Computed values

## one Br atom on free-standing monolayer 1H-WS2 with two S vacancies, one in each face and as close as they can be
RPBE-D3(0) on r²SCAN+rVV10 geometries results
remark: r2SCAN+rVV10 missed the one such barrier measured; bonds of the sheet break open; new bonds form within the sheet; an electronic state is unsure; the atom probably desorbs more easily than it passes; partly strain, at r2SCAN+rVV10's lattice constant
E$_a$ for sheet penetration from the landing site: 4.87 eV

## one sulfur atom on free-standing monolayer hexagonal BN with a four-atom pore made by removing one N and its three neighbours
rev-vdW-DF2 on r²SCAN+rVV10 geometries results
remark: r2SCAN+rVV10 missed the one such barrier measured; bonds of the sheet break open; the top is no saddle, but the path's highest minimum; only between two bound sites, not for getting free; leaving the opening costs more; partly strain, at r2SCAN+rVV10's lattice constant
E$_a$ for sheet penetration from the landing site: 0.00 eV
crossing barrier through the membrane from the deepest minimum: 0.03 eV

## individual Y atom on a free-standing 1H-MoTe$_2$ monolayer in which O occupies one Te site of the upper Te plane
r²SCAN+rVV10 results
remark: not checked against measurements; a trap on the path costs more to leave; from below, a trap on the path costs more to leave; assumes that the spin changes freely
through-sheet diffusion barrier from above, starting at the landing site: 2.28 eV
E$_b$(bottom→top) through the sheet, referenced to the landing site: 0.43 eV